First-principles data

## wurtzite GaN, H-Mn pair (H(i)–Mn(Ga)), charge 0, spin 5/2, about C3v symmetry, nucleus: Ga with 4 N at 1.93 to 1.95 Å, 3.85 Å from the atom with the most spin, mean of 3 alike
PBEsol on HSE06 geometries results
remark: the isotropic part lacks core polarization
Fermi contact term for ⁶⁹Ga: -0.66 MHz
anisotropic part (A∥ − a_iso)/2 of the ⁶⁹Ga hyperfine interaction: 0.28 MHz

## 4H-SiC, O-N pair (O(C)–N(C)), 4H polytype, charge -1, on the C site with 4 Si at 1.89 Å and the C site with 4 Si at 1.88 to 1.90 Å
r²SCAN results
remark: such values missed their lab check; the frozen core may make Si's shifts 10 to 20% too large
Si 2p initial-state CLS (binding-energy scale, perfect-crystal reference) of one atom at a distance of 1.6 Å from the defect centre: -0.65 eV
Si 2p initial-state CLS (binding-energy scale, perfect-crystal reference) of one atom at a distance of 2.2 Å from the defect centre: 0.07 eV
Si 2p initial-state CLS (binding-energy scale, perfect-crystal reference) of one atom at a distance of 2.3 Å from the defect centre: 0.06 eV
Si 2p initial-state CLS (binding-energy scale, perfect-crystal reference) of one atom at a distance of 2.5 Å from the defect centre: -0.84 eV
Si 2p initial-state CLS (binding-energy scale, perfect-crystal reference) of one atom at a distance of 2.6 Å from the defect centre: -0.09 eV
Si 2p initial-state CLS (binding-energy scale, perfect-crystal reference) of one atom at a distance of 3.1 Å from the defect centre: -0.32 eV

## FE KNbO3 (tetragonal, P4mm, (001) orientation) between the Rh-terminated faces of two RhAl(001) electrodes shorted together, 16 cation planes thick, ending in NbO2 below and KO above, CsCl-type RhAl strained to fit the film, abrupt single-domain model, polarized toward the top interface
RPBE on r2SCAN+rVV10 geometries results
remark: not checked against measurements; the electrode is strained by up to 5.6%; sensitive to the k-mesh; carriers spilled into the film in r2SCAN+rVV10, so barriers and fields reflect a pinned band edge, not the interface
out-of-plane E-field in the film (negative if depolarizing): -0.6 MV/cm

## the reaction Al(CH3)3* → Al(CH3)2* + CH3* on Mo(110) precovered with 5.3 Cl per nm², 1.12 nm² cell
harmonic transition-state theory on rev-vdW-DF2 results
remark: this method missed its lab check on clean surfaces' barriers; an adsorbed state may be short-lived; the layer rearranges into a higher form than its reference, and a lower one may exist; may be too fast, as any rise to the separated fragments isn't counted
log10 of the forward rate constant in s⁻¹ at 200 °C: 11.8
log10 of the forward rate constant in s⁻¹ at 300 °C: 12.1
log10 of the forward rate constant in s⁻¹ at 400 °C: 12.4

## GaAs(100)-(2×2), ending in As dimers with one H each, C atom (in C5H16NSi, which has no bond to the surface; bonded to 3 H and N; one of 2 alike) of reacted SiMe3(NMe2) (turned into C5H16NSi (with H from the slab, with no bond to the surface)), coverage 0.78 per nm²
r2SCAN ΔSCF on r2SCAN+rVV10 geometries results
remark: not checked against measurements; other products may be lower
ΔE_B(C 1s) relative to C bound to one N and 3 H in gaseous (CH3)3SiN(CH3)2: 0.60 eV
initial-state C 1s CLS (ref.: C bonded to 3 H and N in gas-phase DMATMS): 2.19 eV
C 1s binding energy shift due to final-state screening (reference: carbon attached to 3 H and one N in an isolated SiMe3(NMe2) molecule): -1.59 eV

## α-quartz GeO2 [P3_121], substitutional Y impurity at the Ge site, charge +2, spin 3/2, about C1 symmetry, nucleus: Ge with 4 O at 1.74 to 1.79 Å, 1.79 Å from the atom with the most spin
r2SCAN on HSE06 geometries results
remark: a lower, rearranged state exists; a state with opposed spins is lower; the ground state is unsure; the isotropic part lacks core polarization
isotropic component of the germanium-73 hyperfine tensor: 9.14 MHz
anisotropic ⁷³Ge hyperfine coupling constant b (A∥ = a + 2b): 0.16 MHz

## H-covered Ge(111) with one adatom bound to each topmost Ge, etch step (*Ge)SiH(OH)2 + HF(g) → *GeH + SiHF(OH)2(g) (HF breaking the last Si-Ge back bond), 1.25 nm² cell
transition-state theory on HSE06-D3(BJ)//r2SCAN+rVV10 with a CCSD(T) cluster correction results
remark: r2SCAN+rVV10 missed its lab check on barriers
decadic logarithm of the barrier-crossing frequency per vacant site in s⁻¹ from the gas at 1 Torr and 25 °C: -19.4
decadic logarithm of the barrier-crossing frequency per vacant site in s⁻¹ from the gas at 1 Torr and 250 °C: -10.0
decadic logarithm of the barrier-crossing frequency per vacant site in s⁻¹ from the gas at 1 Torr and 600 °C: -4.9
log10 of the rate constant in s⁻¹ for passage from the adsorbed state through the TS at 25 °C: -15.0
log10 of the rate constant in s⁻¹ for passage from the adsorbed state through the TS at 250 °C: -3.1
log10 of the rate constant in s⁻¹ for passage from the adsorbed state through the TS at 600 °C: 3.2

## gaseous AlMeEt, name: ethyl(methyl)aluminium
binary-encounter-Bethe (BEB) theory on G0W0 levels//ωB97X-D3(BJ) results
remark: not checked against measurements
electron energy at the ionization cross section maximum: 64 eV